| Compound | Space group | System | Method | Remark | Result |
|---|---|---|---|---|---|
| Ge4SeS3 | P-1 | Te on S's site, an ordered alloy, on the 2i site with 3 Ge neighbours at a mean 2.43 Å, with the pure elements as reservoirs | r2SCAN+rVV10 with HSE06 band edges | not converged with the cell's size; not checked against measurements | formation energy with the Fermi level at midgap 0.77 eV; thermodynamically stable charge state at EF = E_VBM + Eg/2 0.00 e |
| C | #227 | Hf_{C}, lowest formation energy configuration for each q | hybrid DFT (HSE06) | - | minimum principal component of the elastic dipole tensor for q = 0 (positive = expansive) 21.8 eV; middle principal value of the elastic dipole tensor Pij at q = 0 (positive = expands the crystal) 58.1 eV; maximum eigenvalue of the elastic dipole tensor Pij for q = 0 (positive = expansive) 58.1 eV |
| Cp ligand loss from Hf(N(CH₃)₂)(Cp)* to give Hf(N(CH₃)₂)* and adsorbed Cp on Hf/N-terminated HfN(100) | - | - | rev-vdW-DF2 | close to its periodic image, so may depend on the cell's size | hafnium-carbon distance in the activated complex (bond being broken) 3.84 angstrom; magnitude of the imaginary frequency at the transition state in the rigid-slab approximation 97 cm-1; q_Bader(ads) at the TS -0.73 e; zero-point energy correction to the forward activation energy -0.05 eV |
| free-standing HfO₂ slab (parent phase: tetragonal P42/nmc, orientation: (112), cation layers: 8) | - | hkl in the 3.6 × 3.6 × 5.2 Å cell setting, NH-for-O substitution at 1 per 36 Å² on each face | r2SCAN+rVV10 | not checked against measurements; the bare film is only metastable; it may have no barrier to the lower form; sensitive to the arrangement of H; only metastable | ionization energy shift with respect to the bare film (referenced to the bulk band edge, average of both faces) 0.26 eV |
| hydroxylated anatase TiO₂(001) slab with 4.7 terminally bound OH per nm² of surface | - | intact adsorbed BuNH2, θ = 0.78 nm⁻² | r2SCAN on r2SCAN+rVV10 geometries | the real surface's full reconstruction is left out; at best metastable, as a reacted form is lower | adsorbate-induced VL shift vs. the surface before adsorption -0.64 eV |
| bixbyite In₂O₃ | - | nearest-neighbor N_{O}–Mg_{In} pair, charge +1, spin 1/2, on the In site with 6 O at a mean 2.19 Å, about C1 symmetry, nucleus: O with 1 N at 1.37 Å and 1 Mg at 2.12 Å, 1.37 Å from the atom with the most spin | PBEsol on HSE06 geometries | - | isotropic part of the ¹⁷O hyperfine tensor -11.8 MHz; electron–nuclear dipolar coupling constant T for ¹⁷O (A∥ = A_iso + 2T) -41.6 MHz; electric quadrupole interaction constant eQV_zz/h of O-17 -10.4 MHz; net spin within the atom's Voronoi cell 0.247 electrons |
| uncovered (110) face of molybdenum | - | band of the wag of H bonded to Mo and Si (one mode per cell) at the reacting site after the step SiH3(NiPr2) → SiH3* + NiPr2*, computational cell 1.1 nm² in area | rev-vdW-DF2 | such values missed their lab check in r2SCAN+rVV10; the product may have lower forms | harmonic frequency ω 341 cm-1 |
| fluorinated α-Al2O3(0001), with 15.3 bridging F per nm², then modified (O replaced by 2 F: 1.5 per nm²) | - | recoil ejection of AlF2 from the surface, AlF₂ launched as a whole with 11.42 eV along the outward normal, its Al having 3 bonds to surface F and lying 1.10 Å below the outermost atom, 1.37 nm² surface cell, T = 0 K, single trajectory | r2SCAN molecular dynamics | - | spin magnetic moment within the atom-centered spheres of the AlF₂ at 94.11 fs into the trajectory 0.09 μ_B |
| amorphous gallium zinc oxide with an atomic Ga:Zn ratio of 5:1 | - | Ga atom (bonded to 5 O at 1.84 to 2.12 Å), non-defective cell, melt-quench realization 5 | HSE06 on r2SCAN geometries | such values missed their lab check; a learned potential made the glass | quadrupole interaction constant C_Q of the ⁷¹Ga nucleus -24.5 MHz |
| an O vacancy near the interface of SiO2 on Si(110) | - | 4.3 Å into the amorphous SiO2 from interface 1, at a site bonded to 2 Si | hybrid DFT (HSE06) | one site in one model | net spin polarization N↑ − N↓ in charge state +2 0.00 μ_B; minimum Si–Si distance across the vacancy (q = +2) 4.80 angstrom |
| a-In–Ga–Zn–O with cation ratio In:Ga:Zn = 1:3:2 | - | Ga atom (bonded to 4 O at 1.80 to 1.86 Å) (the higher in coupling of 2 such), non-defective cell, melt-quench realization 6 | DFT (r2SCAN) | such values missed their lab check; a learned potential made the glass | quadrupole interaction constant C_Q of the ⁷¹Ga nucleus 7.5 MHz; EFG asymmetry parameter η 0.78 |
| the reaction WOCl4* → WOCl3* + Cl* on Si-terminated tetragonal WSi2(112) precovered with 12.1 O per nm² | - | 1.24 nm² cell | rev-vdW-DF2 | this method missed its lab check on clean surfaces' barriers; the barrier may be far too high, as the path may not begin at the reactant's lowest pose; the surface itself rearranges; the layer rearranges into a higher form than its reference, and a lower one may exist; may include a further rebuilding of the surface; a lower path, on which other bonds change too, may exist | saddle-point energy with respect to the gaseous reactant 0.23 eV |
| aluminum (110) (clean starting surface, added bromine coverage 4.4 nm⁻²) | - | recoil ejection of Br from the surface, kick along the outward normal to the Br atom, which has 1 Br-Al bond to the surface and is outermost, 0.90 nm² cell at 0 K, one trajectory after a recoil of 3.873 eV, the departing fragment being the kicked atoms with any ligands that hung on them, less any that have broken away | r2SCAN molecular dynamics | - | decelerating force on the departing fragment at 17.29 fs 1.78 eV/Å; decelerating force on the departing fragment at 38.02 fs 1.76 eV/Å; decelerating force on the departing fragment at 61.34 fs 1.77 eV/Å; decelerating force on the departing fragment at 95.81 fs 2.00 eV/Å; decelerating force on the departing fragment at 149.57 fs -1.87 eV/Å; decelerating force on the departing fragment at 180.74 fs 1.99 eV/Å |
| gaseous MgHEt | - | name: ethylhydridomagnesium | G0W0@ωB97X-D3(BJ)//ωB97X-D3(BJ) | not checked against measurements | vertical ionization energy from occupied level 2 (counted from the HOMO, degenerate levels as one) 10.7 eV; vertical ionization energy from occupied level 3 (counted from the HOMO, degenerate levels as one) 12.1 eV; vertical ionization energy from occupied level 4 (counted from the HOMO, degenerate levels as one) 12.5 eV; vertical ionization energy from occupied level 5 (counted from the HOMO, degenerate levels as one) 14.2 eV; vertical ionization energy from occupied level 6 (counted from the HOMO, degenerate levels as one) 14.8 eV; vertical ionization energy from occupied level 7 (counted from the HOMO, degenerate levels as one) 19.5 eV |
| reaction Rh(MeCp)(chd)* → Rh(cyclo[C(CH2)CHCHCHCH])(chd)* + H* on Rh(211) precovered with 7.9 O per nm² | - | 1.78 nm² cell, chd: 1,3-cyclohexadiene | r2SCAN+rVV10//rev-vdW-DF2 | the same calculation in rev-vdW-DF2 missed its lab check on clean surfaces' barriers; the layer rearranges into a higher form than its reference, and a lower one may exist; the slab's lower magnetic state isn't used | saddle-point energy with respect to the gaseous reactant -1.18 eV |
| breaking of the Si-Ge bond in a cluster model of SiGe, Si(GeH₃)(SiH₃)(OH)-GeH₃, on reaction with OH⁻ in the aqueous phase | - | microsolvated by 3 extra waters, 1 mol/L etchant, associative route | ωB97M-V/C-PCM//B3LYP-D4 | this method missed its lab check | G_rel of the reactant complex (RC) at 25 °C, with the infinitely separated reactants set to zero -17.1 kJ/mol; free energy of the Si–O bond-forming transition state TS1 relative to the isolated reactants at 25 °C 31.8 kJ/mol; free-energy difference at 25 °C (first intermediate, an adduct, minus separated reactants) -7.9 kJ/mol; ΔG of the second intermediate vs. separated reactants (bond broken, new group bound to the center, 25 °C) -29.6 kJ/mol; ΔG‡ for H transfer via TS3 measured from the separated reactants at 25 °C -14.2 kJ/mol; ΔGPC relative to isolated reactants (T = 25 °C) -82.2 kJ/mol |
| vitreous ZnSnO₃ | - | reaction Sn-O + H2 → Sn-H + H-O of one molecule with one Sn-O bond, at one 1.96 Å bond chosen for a low-lying TS, where the attacked Sn has 5 O neighbors and the leaving O has 2 Zn and 1 Sn, at 104° and 124° to the bond | r2SCAN+rVV10 | this method missed its lab check on reaction energies; a learned potential made the glass; the search is unsure in glasses with a metal; reducing the cations instead may be far more favourable; the attacked bond doesn't fully break; the energy may include a settling of the glass | net reaction energy E_rxn (reference: molecule in vacuum and empty glass matrix, negative values favorable) 0.38 eV |
| zinc blende ZnO co-doped with 4.17% Na and 4.17% B on the cation sites | - | no applied stress, one SQS realization with cell contents Zn₄₄Na₂B₂O₄₈ | r2SCAN+rVV10 | not checked against measurements | lattice parameter a 4.508 angstrom |
| CH₃CHCH₂* on Al/Co-terminated CoAl(110) precovered with 6.6 AlCl/nm² | - | slab area 0.91 × 10⁻¹⁴ cm² per cell | rev-vdW-DF2 | - | d_min(C–Co), adsorbate C to surface Co 2.02 angstrom; d_min(C–Al), adsorbate C to surface Al 2.22 angstrom; d_min(H–Co), adsorbate H to surface Co 1.68 angstrom; maximum C–H bond distance in the adsorbate 1.20 angstrom; longest carbon-carbon bond length in the adsorbate 1.51 angstrom |
| Be-substituted ZnO in the layered hexagonal phase, kept flat, with Be at 25% cation-site occupancy | - | film constrained in plane to the (0001) net of the wurtzite phase, equibiaxial strain +2%, alloy modeled by one Zn₃₆Be₁₂O₄₈ SQS | DFT-PBEsol | not checked against measurements | total energy relative to the wurtzite-structure film 181.3 meV per formula unit |
| amorphous In-Zn oxide (In:Zn = 1:3) | - | Zn atom (with a share of the trapped electrons; neighbours O at 2.00, 2.09 and 2.14 Å; nearest metal Zn at 2.47 Å; 1.85 Å from the defect) at an O vacancy holding one H (charge -1; as H on metal; the missing O was bonded to 1 In and 3 Zn; nearest metals Zn at 1.5 Å, Zn at 1.9 Å, In at 2.2 Å, Zn at 2.7 Å and Zn at 2.9 Å) | HSE06 on r2SCAN geometries | such values missed their lab check; a learned potential made the glass; it may ionize in a larger cell; metals trap two of the electrons, and in HSE06 such forms are almost never as stable as charge +1 | ⁶⁷Zn NMR quadrupolar coupling parameter C_Q 42.8 MHz; EFG asymmetry parameter η 0.21 |
| NbC | #225 | Liᵢ | PBEsol on r2SCAN geometries | not checked against measurements; the ideal crystal is unstable in this method | solution energy of Li relative to bulk Li 3.89 eV |
| the aqueous equilibrium [VO2(C4H6O6)(H2O)3]⁺ ⇌ [VO(C4H4O6)(OH)(H2O)2] + H2O + H⁺ | - | ligand, in any protonation state: L-tartrate | ωB97M-V/SMD//B3LYP-D4 with 12 explicit outer waters | this method missed its lab check; the method's mean absolute error on like measurements is 1.6 log units | −log₁₀ Ka (T = 25 °C) -3.6; standard free energy of reaction (ΔG°_r, 25 °C) -20.6 kJ/mol |
| Σ83 (735)[11-2] symmetric tilt grain boundary in rock-salt ZrN | - | - | RPBE | not checked against measurements | work of separation per unit area 2.18 J m-2 |